Calculated properties

hydroxylated m-HfO2(-111) (2.3 terminal OH/nm², 2.3 bridging OH/nm²), tetrakis(dimethylamido)hafnium adsorbed on a full inhibitor layer of aniline (bound by aniline + OH* → C6H6N* + H2O; 4.6 per nm²), 1.31 nm² supercell by r²SCAN+rVV10 (remark: not checked against measurements) => adsorption energy of the intact molecule, negative when bound -0.64 eV